## InP (F-43m), Ni on In's site at the P core of the Lomer edge dislocation, Burgers vector 1/2⟨110⟩, line along ⟨110⟩, glide plane (001), core structure: 5/7 ring, one defect per 16.7 Å of line
HSE06 on r²SCAN geometries results
remark: not checked against measurements; the crystal between the cell's cores is strongly sheared
thermodynamically stable defect charge state at the core, midgap Fermi level: -1 e
equilibrium charge state q in the bulk for E_F = E_VBM + E_g/2: -1 e
charge transition level ε(0/-1) in the bulk, relative to the VBM: 0.23 eV

## N2H4* → NH2NH* + H*, Ir(111), 2.5 Me-amd nm⁻² precoverage, 1.61 nm² cell, Me-amd: N,N'-dimethylacetamidinate
rev-vdW-DF2 results
remark: this method missed its lab check on clean surfaces' barriers; any barrier to entering the layer is left out
apparent activation energy relative to the gas-phase reactant: -0.57 eV